DFT results

Compound  Case  Functional  Remark  Result
cubic BN (F-43m) doped with Mg on 1.56% of the B sites (1.3×10²¹ cm⁻³)  periodic charge-neutral doping, pristine r2SCAN lattice constants, SOC not included  TASK on r²SCAN geometries  not checked against measurements; its carriers are neither clearly free nor bound; the valence band edge is ill-defined  theoretical VBM-referenced mean energy of the in-gap impurity band (IB) for minority spin 0.14 eV; theoretical lower edge of the minority-spin impurity band in the gap relative to the VBM 0.04 eV; theoretical energy above E$_{v}$ of the top of the minority-spin impurity band in the band gap 0.26 eV; fractional occupancy of the in-gap impurity band in the minority-spin channel 52 %; dopant (Mg) contribution to the spin-minority defect band in the gap 4 %; degree of localisation of the minority-spin in-gap impurity band on the atoms neighbouring Mg 37 %
N-doped 2H-MoSe$_{2}$ (P63/mmc) with 1% of Se sites substituted (3.2×10²⁰ cm⁻³)  periodically doped bulk layered solid, neutral dopants, cell held at the pristine r2SCAN+rVV10 size and shape, no spin-orbit interaction  r²SCAN on r²SCAN+rVV10 geometries  not checked against measurements; its carriers are neither clearly free nor bound; the valence band edge is ill-defined  theoretical VBM-referenced mean energy of the in-gap impurity band (IB) for minority spin 0.15 eV; theoretical lower edge of the minority-spin impurity band in the gap relative to the VBM 0.12 eV; theoretical energy above E$_{v}$ of the top of the minority-spin impurity band in the band gap 0.20 eV; fractional occupancy of the in-gap impurity band in the minority-spin channel 8 %; dopant (N) contribution to the spin-minority defect band in the gap 11 %; degree of localisation of the minority-spin in-gap impurity band on the atoms neighbouring N 14 %
F-43m AlAs with [O_As] = 1.4×10²¹ cm⁻³ (6.25% of As sites)  periodic doping, neutral charge state, lattice vectors held at pristine r2SCAN values, 3m symmetry at the dopant, SOC off  LAK on r²SCAN geometries  not checked against measurements  theoretical VBM-referenced mean energy of the in-gap impurity band (IB) for minority spin 2.14 eV; theoretical lower edge of the minority-spin impurity band in the gap relative to the VBM 1.59 eV; theoretical energy above E$_{v}$ of the top of the minority-spin impurity band in the band gap 2.30 eV; fractional occupancy of the in-gap impurity band in the minority-spin channel 0.0 %; dopant (O) contribution to the spin-minority defect band in the gap 12 %; degree of localisation of the minority-spin in-gap impurity band on the atoms neighbouring O 33 %
P-doped 2H-MoTe$_{2}$ (P63/mmc) with 1.56% of Te sites substituted (4.1×10²⁰ cm⁻³)  periodically doped bulk layered solid, neutral dopants, cell held at the pristine r2SCAN+rVV10 size and shape, no spin-orbit interaction  r²SCAN on r²SCAN+rVV10 geometries  not checked against measurements; its carriers are neither clearly free nor bound; the valence band edge is ill-defined  theoretical VBM-referenced mean energy of the in-gap impurity band (IB) for minority spin 0.27 eV; theoretical lower edge of the minority-spin impurity band in the gap relative to the VBM 0.25 eV; theoretical energy above E$_{v}$ of the top of the minority-spin impurity band in the band gap 0.30 eV; fractional occupancy of the in-gap impurity band in the minority-spin channel 1 %; dopant (P) contribution to the spin-minority defect band in the gap 16 %; degree of localisation of the minority-spin in-gap impurity band on the atoms neighbouring P 19 %